First-principles data

crystal  system  functional  remark  distance from the attacked Si to the leaving C [Å]  distance from the attacked Si to the molecule's attacking H [Å]  distance from the molecule's attacking H to the transferred H [Å]  distance from the leaving C to the transferred H [Å]
a-SiCN:H with 21 at.% H (modeled as Si46N32C26H28)  reaction Si-C + H2 → Si-H + H-C of one molecule with one Si-C bond, product configuration for a single 2.09 Å bond chosen for a low saddle-point energy, initial neighbours 2 N and 2 C for the attacked Si, 1 H and 3 Si for the leaving C, angles to the bond at the latter 101°, 111° and 129°  r²SCAN+rVV10  the glass is a bond-switching model  3.28  1.46  1.45  1.08